First-principles data

[r2SCAN+rVV10] hydrogenated amorphous silicon carbonitride (SiCN:H) with 21% H (modelled as Si46N32C26H28), reaction Si-C + HF → Si-F + H-C of one molecule with one Si-C bond, at one 2.03 Å bond picked for a low transition state, with the attacked Si bonded to 2 N and 2 C, and the leaving C to 4 Si at angles of 112°, 121° and 131° to the bond, in the product (remark: the glass is a bond-switching model): internuclear distance r between the attacked silicon and the leaving carbon = 3.06 Å, distance of the molecule's fluorine atom from the attacked silicon atom = 1.64 Å, F–H distance (F from the molecule, H the transferred atom) = 1.97 Å, distance between the leaving-group carbon and the transferring hydrogen = 1.07 Å
[PBE0-D3(BJ)/SMD//B3LYP-D4] aqueous H₂O + Ti(OH)₃(NHTi(OH)₃) reaction that gives Ti(OH)₃(NH₂) + Ti(OH)₄, undissociated molecules at 1 mol/L in pure water, no explicit solvent (remark: checked against only a few measurements): Gibbs free energy of reaction at 25 °C = -71.9 kJ/mol
[r²SCAN] monoclinic ZrO₂ (space group P21/c) with germanium at a cation fraction of 12.5% filling one adjacent cation plane after another, the planes being normal to the polar phase's a axis, stress-free, Zr28Ge4O64 cell: mean static dielectric constant at fixed strain = 20.4, lowest principal low-frequency permittivity at constant strain, electronic plus ionic = 16.9, intermediate principal static κ at fixed strain = 21.2, maximum principal value of the clamped static dielectric tensor (constant strain) = 23.0
[r2SCAN-D4//ωB97X-D3(BJ)] the gas-phase dissociative electron attachment e⁻ + Ru(EtCp)(CO) → Ru(EtCp)⁻ + CO (remark: not checked against measurements; a ground state's spin is unsure): thermochemical threshold at 0 K = 2.19 eV